DFT results

We ran MGGAC on YPb2NbO6 (C2/m) and found that its directionally averaged hole effective mass (harmonic mean) is 0.746 m_0. We ran HSE06 on intermetallic HfRhNiCu (Pmmm) (biaxially strained by +1.6% in the (001) plane) and found that its mean density of states in a window of roughly ±0.2 eV centred on E_F is 0.223 states/eV per atom, its average Fermi velocity is 3.627 10⁵ m/s and its average in-plane normal stress (+ tensile, − compressive) is 4.390 GPa. When In4AlPAs4 (R3m) (under uniaxial strain of -1% in the [11-20] direction) is calculated with r²SCAN, the calculated bandgap energy is 0.56 eV. We ran HSE06 on Cs2PbBr4 (cesium lead bromide) (C2/m) ((010) in-plane biaxial strain of +2%, no out-of-plane cell relaxation) and found that its calculated bandgap energy is 3.77 eV. We ran mTASK on K2LaBiTe4 (potassium lanthanum bismuth telluride) (P2/m) and found that its effective mass of electrons is 0.38 m_0. We ran r²SCAN on intermetallic LaMgZn2Al2 (P-3m1) and found that its ρ_0 × λ (∥ c) is 15.59 10⁻¹⁶ Ω m². We ran vdW-DF2 on BaGeTeO6 (P-6c2) and found that its formation energy is -1.92 eV/atom. When Ba3B2Ti3O12 (P-62m) is calculated with optB88-vdW, the calculated minimum direct band gap is 2.596 eV. When YRu2B2 (yttrium ruthenium boride) (I4/mmm) is calculated with SevenNet-l3i5 (machine-learned potential), the C44 is 29.71 GPa, the Poisson's ratio ν_H in the Hill approximation is 0.295, the polycrystalline longitudinal sound velocity is 4.724 km s⁻¹, the shear sound speed (polycrystalline) is 2.545 km s⁻¹ and the Debye temperature derived from elastic moduli is 349.0 K. We ran vdW-DF-cx on Rb2BiSbO4 (C2) (+3% uniaxial strain along [100]) (remark: doubtful: it relaxed to a cell whose proportions differ from the given one's by over 8%) and found that its strain energy is 2.450 meV/atom and its applied uniaxial stress (σ > 0 for tension) is 1.254 GPa. We ran r²SCAN on CsYS2O8 (P-3m1) and found that its static dielectric constant is 6.1. When SrRuIrSe6 (strontium ruthenium iridium selenide) (P312) is calculated with r²SCAN, the volume is 23.4 A^3/atom. We ran r²SCAN on Ba3SeTe2 (P-3m1) and found that its formation energy is -2.20 eV/atom. We ran HISS on Zn6TiO8 (zinc titanium oxide) (Fm-3m) (under uniaxial strain of +1.5% in the [111] direction) and found that its calculated minimum direct band gap is 4.291 eV. When intermetallic CaPd2Zn2 (Fmmm) is calculated with HSE06, the calculated bandgap energy is 0.00 eV. We ran r²SCAN on Ga5AlSb6 (gallium aluminum antimonide) (P3m1) and found that its mass density is 5.291 g/cc, its mean nearest-neighbor separation is 2.655 Å, its cell length a is 4.344 Å, its lattice constant c is 21.25 Å and its mean distance between the antimony site and the 4 closest atoms is 2.659 Å. When rutile RuO2 is calculated with r²SCAN, the resistivity ρ at 300 K is 32.0 μΩ cm. Experimentally, it has a resistivity of 35 μΩ cm. When Cd4SSe2Te (P2/m) is calculated with PBEsol (remark: without LO-TO splitting), the highest Γ-point phonon frequency is 177 cm^-1. When Ta2TiCN2 (Ama2) is calculated with SevenNet-l3i5 (machine-learned potential), the formation energy is -0.94 eV/atom. We ran PBEsol on Li2CdSiSe2Te2 (Fmm2) and found that its Hill-averaged shear modulus G_H is 12.26 GPa, its VRH-averaged elastic modulus E is 32.71 GPa, its Poisson's ratio ν_H in the Hill approximation is 0.334, its polycrystalline longitudinal sound velocity is 3.321 km s⁻¹ and its shear sound speed (polycrystalline) is 1.659 km s⁻¹. We ran MS1 on intermetallic W2Cr3Fe (Amm2) and found that its formation energy is 0.19 eV/atom. We ran rev-vdW-DF2 on B2 VRu (Pm-3m) and found that its mean density of states in a window of roughly ±0.2 eV centred on E_F is 1.675 states/eV per atom and its average Fermi velocity is 2.957 10⁵ m/s. When RuPd (R-3m) is calculated with PBEsol, the ρ_ph(300 K) in the ab plane is 15.48 μΩ cm, the phonon contribution to the c-axis resistivity at 300 K is 11.29 μΩ cm, the electron-phonon coupling strength λ is 0.565 and the electron mean free path at 300 K is 3.998 nm. When Pb4SnS3Se2 (Imm2) (biaxially strained by -2% in the (100) plane) is calculated with PBEsol, the strain energy is 7.338 meV/atom and the average in-plane normal stress (+ tensile, − compressive) is -2.290 GPa. We ran HSE06 on LaZr2Ga2 (Fmmm) and found that its mean density of states in a window of roughly ±0.4 eV centred on E_F is 0.898 states/eV per atom. When Na2CaMgAs2 (P-4m2) is calculated with PBEsol, the formation energy is -0.67 eV/atom. When LaPtSiN (P4/nmm) is calculated with PBEsol, the C33 is 326.4 GPa, the C44 is 79.36 GPa, the Poisson's ratio ν_H in the Hill approximation is 0.306, the polycrystalline longitudinal sound velocity is 5.151 km s⁻¹, the shear sound speed (polycrystalline) is 2.721 km s⁻¹ and the Debye temperature derived from elastic moduli is 356.6 K. We ran PBEsol on intermetallic In2GaBi3 (I-4m2) and found that its bulk elastic modulus is 38 GPa. We ran HSE06 on SrPtO3 (strontium platinum oxide) (Imma) (biaxially strained by -1% in the (100) plane) and found that its calculated bandgap energy is 1.36 eV. We ran HSEsol on Ca3MnC4 (calcium manganese carbide) (C2/m) and found that its calculated bandgap energy is 0.00 eV. When Y2TiAlC (yttrium titanium aluminum carbide) (P4/mmm) is calculated with r²SCAN, the mean density of states in a window of roughly ±0.4 eV centred on E_F is 0.713 states/eV per atom. We ran RS-DDH on GdGa3O6 (gadolinium gallium oxide) (R3) (under uniaxial strain of +1.2% in the [0001] direction) and found that its total magnetic moment per atom is 0.70 μB per atom.